1. rock salt indium antimonide (space group Fm-3m), biaxial ε<sub>∥</sub> = +1.5%, (001) plane: DFT (LDA) (remark: doubtful) energy relative to the unstrained cell 3.945 meV/atom